Computed values

Task: estimate the r²SCAN+D3(BJ) result for InGeS3 (C2/m) (at 0.5 GPa).
Answer: length of lattice vector a 12.25 angstrom, b-axis length 3.620 angstrom, lattice parameter c 10.02 angstrom, theoretical density 4.242 g/cm³, avg. NN distance rNN 2.308 angstrom and minimum first-shell distance around Ge 2.217 angstrom

Q: What does r2SCAN meta-GGA give for Cu2GaAlS4 (I-4) (+1.5% uniaxial strain along [110])?
A: The directionally averaged hole effective mass (harmonic mean) is 0.676 m_e, the energy relative to the unstrained structure is 1.232 meV/atom and the stress along the uniaxial loading direction (positive for tension) is 1.522 GPa.

Task: estimate the r2SCAN meta-GGA result for Mg1 Mn1 O6 Pb1 Zn1 (R3) (remark: doubtful).
Answer: directionally averaged hole effective mass (harmonic mean) 2.266 m_e

Task: estimate the HSE06+D3 result for CO2 (Pa-3) (at 4 GPa).
Answer: lowest Γ-point phonon frequency excluding acoustic modes (imaginary reported as negative) 92.22 cm⁻¹

As measured, unstrained MgSiO3 (enstatite, Pbca) has a band gap of 8.8 eV (300 K, normal-incidence specular reflectance).
Task: estimate the HSE06 hybrid DFT result for MgSiO3 post-perovskite (Cmcm) (+2.4% uniaxial strain parallel to [100]).
Answer: computed lowest direct bandgap 6.733 eV, energy relative to the unstrained structure 8.285 meV/atom and stress along the uniaxial loading direction (positive for tension) 13.73 GPa

Task: estimate the MACE-MPA-0 (machine-learned potential) result for Bi1 In1 Mn2 Pd4 (R-3m).
Answer: elastic modulus C11 165.7 GPa, elastic modulus C12 94.00 GPa, elastic modulus C13 77.68 GPa, elastic modulus C33 149.1 GPa and elastic modulus C44 18.37 GPa

Task: estimate the PET-OMat-S (machine-learned potential) result for As2 Cr1 (P6_3/mmc).
Answer: elastic modulus C44 39.69 GPa, νH 0.347, longitudinal sound velocity vl (polycrystalline) 4.548 km/s, polycrystalline shear wave velocity 2.202 km/s and θD^el 283.2 K

Q: What does SevenNet-0 (machine-learned potential) give for Mn14FeSn (Amm2)?
A: The GH is 49.81 GPa, the polycrystalline Young's modulus (Hill) is 140.1 GPa, the νH is 0.406, the longitudinal sound velocity vl (polycrystalline) is 6.061 km/s, the polycrystalline shear wave velocity is 2.411 km/s and the θD^el is 361.0 K.

Q: What does PET-OMAD-S (machine-learned potential) give for C8 Mo1 Si5 Ta2 (R3m)?
A: The GH is 93.41 GPa, the polycrystalline Young's modulus (Hill) is 243.5 GPa, the elastic modulus C11 is 369.5 GPa, the elastic modulus C12 is 110.6 GPa, the elastic modulus C13 is 119.5 GPa and the elastic modulus C33 is 423.3 GPa.

Q: What does HSE06 hybrid DFT give for Ag1 Pt1 Sr2 (R3m) (remark: doubtful)?
A: The average vF is 5.042 10⁵ m/s.

Q: What does rSCAN give for As2 Cs1 Ge2 K1 (P3m1)?
A: The volume is 29.2 Å³/atom.

Task: estimate the SCAN result for trirutile Ta2VO6 (remark: not the ground state).
Answer: computed band gap 0.31 eV

Q: What does DFT (PBEsol) give for Co5 Ni1 Sn6 (Cmmm)?
A: The ΔEf is 0.06 eV/atom.

Q: What does DFT-LDA give for C4Cl6 (C2/m) (remark: doubtful: it includes the strain energy of another functional's geometry)?
A: The ΔEf is 0.08 eV/atom.

Q: What does r2SCAN meta-GGA give for Gd1 Ge2 Ni2 (I4/mmm)?
A: The net magnetic moment μ is 1.47 Bohr magnetons per atom.

Q: What does r2SCAN meta-GGA give for Ga2 Se1 Y2 (R-3m) (biaxially strained by -1.5% in the (0001) plane)?
A: The density of states N(E) averaged over approximately EF ± 0.2 eV is 0.208 states/eV per atom, the energy relative to the unstrained structure is 6.130 meV/atom and the average in-plane stress (σxx + σyy)/2 (tensile > 0) is -2.911 GPa.